DFT results

## Sn3Ge5Si4 (space group P3m1), neutral Sn vacancy (next to 3 Ge and 1 Si), 36-atom cell, from the pure elements
PBEsol results
remark: doubtful: the cell isn't fully relaxed
formation energy E_f: 0.51 eV

## SnGe4SiN8 (space group C2/m), neutral Si-on-Ge antisite (6-fold site), 28-atom cell, from the pure elements
r2SCAN results
formation energy E_f: -2.26 eV

## parascandolaite (potassium magnesium fluoride), neutral F vacancy, pure-element reservoirs, 35-atom supercell
PBEsol results
formation energy E_f: 6.79 eV

## Si2N2O (space group Cmc21), neutral Cu interstitial, 30-atom cell, from the pure elements
PBEsol results
formation energy E_f: 4.08 eV

## InGa3Al2N6 (space group Cm), neutral N interstitial, 24-atom cell, from the pure elements
PBE results
formation energy E_f: 3.90 eV

## B1 strontium oxide, neutral native Sr interstitial, 32-atom supercell, Sr-rich conditions
PBEsol results
formation energy E_f: 6.37 eV

## CdO (space group Imm2), neutral O vacancy, under -1% of biaxial strain in the (110) plane, 32-atom cell, O-rich
MACE-MPA-0 (machine-learned potential) results
formation energy E_f: 2.49 eV

## Cu2Cd3Sn3O8 (space group C2), neutral Sn vacancy (site 1 of 2), pure-element reservoirs, 32-atom supercell
MACE-MPA-0 (machine-learned potential) results
formation energy E_f: 1.16 eV

## HfSSe, neutral Hf vacancy in a sheet, pure-element reservoirs, 36-atom supercell
LDA results
formation energy E_f: 7.78 eV

## orthorhombic platinum silicide (space group Pnma), neutral Si vacancy, 32-atom supercell, Si-rich conditions
SCAN results
remark: doubtful: it includes the strain energy of another functional's geometry
formation energy E_f: 1.06 eV

## Ti2MoNi (space group Fm-3m), neutral Ti antisite on the Ni site, pure-element reservoirs, 32-atom supercell
MACE-MPA-0 (machine-learned potential) results
formation energy E_f: 1.13 eV

## GaAl5P3As3 (space group P3m1), neutral P-on-Ga antisite, 48-atom cell, from the pure elements
AM05 results
remark: doubtful: it includes the strain energy of another functional's geometry
formation energy E_f: 2.42 eV